Computed values

According to r²SCAN, Y3PdSn3Ge2 [P-62m] has a density of states at the Fermi level of 0.51 per eV per atom. According to r²SCAN, CaAg$_{4}$Al$_{2}$ [I4/mmm] has a density of states at the Fermi level of 0.29 per eV per atom.